Simulation summary

Compound & System & Theory & Remark & Result \\
\hline
silicon (100) surface (2×1) whose dimers each carry one hydrogen atom and one OH group, with all the groups on the same side of the row & surface Si atom (bonded to O and 2 Si, and to O of the adsorbate; 1.4 Å below the adsorbate-free surface's top heavy atom) beside reacted acetylacetone (enol) (inserted into a surface Si-Si bond), coverage 0.85 per nm² & r²SCAN ΔSCF on r²SCAN+rVV10 geometries & other products may be lower & core-level Si 2p3/2 binding energy (from the vacuum level of the adsorbate-free surface, calibrated to one measured line) 105.38 eV; core-level Si 2p3/2 binding-energy shift (relative to the substrate's own line) 1.81 eV; initial-state part of the Si 2p3/2 shift (relative to the substrate's own line) 1.05 eV; final-state (screening) part of the Si 2p3/2 shift (relative to the substrate's own line) 0.76 eV \\
CH$_3$-functionalized α-cristobalite SiO$_2$(101) with 4.9 Si–CH$_3$ sites/nm² & surface Si atom (bonded to 3 O, and to C of the adsorbate; 2.3 Å below the adsorbate-free surface's top heavy atom) beside reacted CO (turned into C2H3O (with CH3 from the slab, on Si)), coverage 0.61 per nm² & HSE06 ΔSCF on r²SCAN+rVV10 geometries & its lab check passed, but had no case like this; other products may be lower & core-level Si 2p3/2 binding energy (from the vacuum level of the adsorbate-free surface, calibrated to one measured line) 107.16 eV; core-level Si 2p3/2 binding-energy shift (relative to the substrate's own line) -0.30 eV \\
pristine (010) facet of Pnma NiSi (smallest lattice constant b) & surface Si atom (bonded to 4 Ni and Si, and to Ti of the adsorbate; 0.2 Å above the adsorbate-free surface's top heavy atom) beside intact adsorbed TiCl4, coverage 0.89 per nm² & RPBE ΔSCF on r²SCAN+rVV10 geometries & its lab check passed, but had no case like this; the thin slab distorts; the surface is metastable, as it has a lower form; may be in another magnetic state; at best metastable, as a reacted form is lower & core-level Si 2p3/2 binding energy (from the Fermi level, calibrated to one measured line) 98.83 eV; core-level Si 2p3/2 binding-energy shift (relative to the substrate's own line) -0.85 eV \\